Q: What does DFT-LDA give for wurtzite AlN containing 25 at.% neodymium relative to total cations (zero stress, one Al₃₆Nd₁₂N₄₈ special quasirandom structure (SQS), single-domain) (remark: not checked against measurements)?
A: The piezoelectric coefficient e33 is 1.59 C m⁻², the piezoelectric coefficient e31 is -0.77 C m⁻², the piezoelectric coefficient e15 is -0.59 C m⁻² and the e31,f piezoelectric coefficient of a substrate-clamped film is -1.43 C m⁻².

Q: What does DFT (r2SCAN) give for polar o-Hf₀.₅Zr₀.₅O₂ co-doped on the cation sublattice with Gd (12.5%) and Nb (12.5%) (unstressed, one Hf₁₂Zr₁₂Gd₄Nb₄O₆₄ special quasi-random structure, single-domain, long axis labelled 1, positive 3 along the polarization relative to the fluorite parent phase) (remark: not checked against measurements)?
A: The piezoelectric coefficient e33 is -2.05 C m⁻², the piezoelectric coefficient e31 is -3.02 C m⁻², the piezoelectric coefficient e32 is -2.28 C m⁻², the piezoelectric coefficient e15 is -0.44 C m⁻² and the piezoelectric coefficient e24 is 0.80 C m⁻².

Task: estimate the r2SCAN+rVV10 result for wurtzite GaN containing 8.33 at.% yttrium relative to total cations ((0001) film, εxx = εyy = 0%, single SQS cell (Ga₄₄Y₄N₄₈), single ferroelectric domain) (remark: not checked against measurements).
Answer: piezoelectric coefficient e33 1.13 C m⁻², piezoelectric coefficient e31 -0.52 C m⁻², piezoelectric coefficient e15 -0.32 C m⁻² and e31,f piezoelectric coefficient of a substrate-clamped film -0.89 C m⁻²

Task: estimate the DFT-LDA result for polar Pca2₁ HfO₂ containing La on 6.25% of cation sites together with compensating O-site vacancies on 1.56% of O sites ((001)-oriented film, ε = +2% (biaxial), one Hf₃₀La₂O₆₃ special quasirandom structure, monodomain, x1 along the long cell axis, x3 along P referenced to fluorite) (remark: not checked against measurements).
Answer: piezoelectric coefficient e33 -2.05 C m⁻², piezoelectric coefficient e31 -2.32 C m⁻², piezoelectric coefficient e32 -1.69 C m⁻², piezoelectric coefficient e15 -0.51 C m⁻² and piezoelectric coefficient e24 0.47 C m⁻²

Q: What does DFT (PBEsol) give for polar Pca2₁ ZrO₂ containing Gd on 6.25% of cation sites together with compensating O-site vacancies on 1.56% of O sites ((111)-oriented film, ε = +1% (biaxial), one Zr₃₀Gd₂O₆₃ special quasirandom structure, monodomain, x1 along the long cell axis, x3 along P referenced to fluorite) (remark: not checked against measurements)?
A: The piezoelectric coefficient e33 is -0.79 C m⁻², the piezoelectric coefficient e31 is -0.98 C m⁻², the piezoelectric coefficient e32 is -1.52 C m⁻², the piezoelectric coefficient e15 is -0.07 C m⁻² and the piezoelectric coefficient e24 is 0.90 C m⁻².

Q: What does DFT (PBEsol) give for ferroelectric Pca21-phase HfO₂ with uncompensated V_O (6.25% of O sites) (0 GPa, relaxed Hf₃₂O₆₀ supercell, single domain, 1-axis on the long axis, 3-axis on the polarization vector as defined from cubic fluorite) (remark: not checked against measurements)?
A: The piezoelectric coefficient e33 is -1.97 C m⁻², the piezoelectric coefficient e31 is -1.30 C m⁻², the piezoelectric coefficient e32 is -1.42 C m⁻², the piezoelectric coefficient e15 is -0.11 C m⁻² and the piezoelectric coefficient e24 is 0.74 C m⁻².

Task: estimate the r2SCAN+rVV10 result for the noncentrosymmetric orthorhombic Pca2₁ polymorph of ZrO₂ ((011) film with εxx = εyy = -1% in the film plane, monodomain, index 1 for the long axis, index 3 for the polarization direction relative to fluorite) (remark: not checked against measurements).
Answer: piezoelectric coefficient e33 -1.70 C m⁻², piezoelectric coefficient e31 -1.31 C m⁻², piezoelectric coefficient e32 -1.79 C m⁻², piezoelectric coefficient e15 -0.16 C m⁻² and piezoelectric coefficient e24 0.78 C m⁻²

Task: estimate the DFT (r2SCAN) result for wurtzite AlN containing 8.33 at.% gadolinium relative to total cations ((0001) film, εxx = εyy = +2%, single SQS cell (Al₄₄Gd₄N₄₈), single ferroelectric domain) (remark: not checked against measurements).
Answer: piezoelectric coefficient e33 1.97 C m⁻², piezoelectric coefficient e31 -0.50 C m⁻², piezoelectric coefficient e15 -0.19 C m⁻² and e31,f piezoelectric coefficient of a substrate-clamped film -1.23 C m⁻²

Task: estimate the DFT-LDA result for wurtzite Al₀.₆₇Sc₀.₃₃N containing 4.17 at.% gadolinium relative to total cations (zero stress, one Al₃₀Sc₁₆Gd₂N₄₈ special quasirandom structure (SQS), single-domain) (remark: not checked against measurements).
Answer: piezoelectric coefficient e33 2.93 C m⁻², piezoelectric coefficient e31 -0.82 C m⁻², piezoelectric coefficient e15 -0.27 C m⁻² and e31,f piezoelectric coefficient of a substrate-clamped film -3.10 C m⁻²

Q: What does DFT (r2SCAN) give for wurtzite GaN with Mg on 8.33% of the cation sites and Si on 8.33% of the cation sites (stress-free, one quasi-random Ga40Mg4Si4N48 cell, single domain) (remark: not checked against measurements)?
A: The piezoelectric coefficient e33 is 0.74 C m⁻², the piezoelectric coefficient e31 is -0.41 C m⁻², the piezoelectric coefficient e15 is -0.28 C m⁻² and the e31,f piezoelectric coefficient of a substrate-clamped film is -0.60 C m⁻².

Task: estimate the r2SCAN+rVV10 result for wurtzite Al₀.₇₅Sc₀.₂₅N doped with Si (6.25% of cation sites), charge-compensated by cation vacancies (2.08% of cation sites) ((0001) film, εxx = εyy = +3%, single SQS cell (Al₃₂Sc₁₂Si₃N₄₈), single ferroelectric domain) (remark: not checked against measurements; functionals disagree widely).
Answer: piezoelectric coefficient e33 3.34 C m⁻²

Q: What does DFT (PBEsol) give for wurtzite GaN containing 8.33 at.% boron relative to total cations ((0001) film, εxx = εyy = -3%, single SQS cell (Ga₄₄B₄N₄₈), single ferroelectric domain) (remark: not checked against measurements; functionals disagree widely)?
A: The piezoelectric coefficient e33 is 0.18 C m⁻².